First-principles data

crystal	space group	method	estimated energy of Ce³⁺'s lowest 4f-5d absorption [eV]
BaSi2O5	Pnma	r2SCAN+U ΔSCF, scaled to measurement	4.12